Calculated properties

When Cu3Ta4O12 (copper tantalum oxide) (space group R32) is calculated with DFT-r2SCAN, the theoretical VBM–CBM gap is 0.00 eV.

When CuZn2Si4BN8 (space group Pmn21) is calculated with DFT-HSE06, the volumetric mass density is 4.75 g/cm3 and the decomposition energy (negative if stable) is 176 meV per atom.